- Ti5Tl3 (Cmmm): GGA-PBEsol formation energy per atom 0.02 eV atom⁻¹
- Ge3 La1 Pt1(100) (P2/m), 12.7 Å film: GGA-PBEsol surface energy per unit area 1.19 J/m²
- Au4 In3 Sn3 (P3m1): GGA-PBEsol N(E) within ~0.4 eV of EF 0.332 states/eV per atom
- MgCdZn2Te4 (R3m), neutral Mg vacancy, 32-atom cell, from the pure elements: GGA-PBEsol (remark: doubtful) formation energy 3.32 eV
- Bi1 Br1 Ca4 Te2 (I4/mmm): GAM (remark: doubtful: it includes the strain energy of another functional's geometry) formation energy per atom -1.08 eV atom⁻¹
- Ir1 P1 S3 Se1 (C2/m): rVV10 theoretical band-gap energy 1.17 eV
- Co1 Rh2 Se6(110) (C2/m), 10.7 Å film: r²SCAN N(E) within ~0.2 eV of EF 0.444 states/eV per atom
- Rh2In2Sn, (10-10) film, about 8 Å thick (on the ordered crystal's own axes), with Al for the outermost In: optB88-vdW (remark: doubtful) N(E) within ~0.2 eV of EF 0.523 states/eV per atom
- cubic perovskite BaNbO3 (Pm-3m), As substituting for Nb, 1 in 7: r²SCAN substitution energy 4.98 eV
- Nb2SnO6 (C2/m): SevenNet-l3i5 (machine-learned potential) formation energy per atom -2.25 eV atom⁻¹
- Ba2 Ga2 Sr1 Zn2 (R-3m): PET-OMat-S (machine-learned potential) volume per atom 34.4 Å3/atom
- ScTaO4 (Pmn21): r²SCAN volume per atom 19.5 Å3/atom
- Ba3 Ge2 Zn4(110) (C2/m), 8.2 Å film: r2SCAN+SOC work function Φ 3.05 eV
- In1 Sb2 Se3 (P-3m1), neutral vacancy on the Sb sublattice (VSb) (3-fold site), 48-atom cell, from the pure elements: r2SCAN+D3(BJ) formation energy 1.78 eV
- 2H-NbS2: r2SCAN+D3(BJ) a-axis lattice constant 3.332 angstrom, c-axis lattice parameter 11.95 angstrom; vs measured: a = 3.31, c = 11.89 Å (hexagonal, two-layer)
- ilmenite-type ZnGeO3 (R-3), Se-for-Zn substitution (SeZn), 1 in 8: HSE theoretical energy separation between the highest filled and lowest empty states 2.266 eV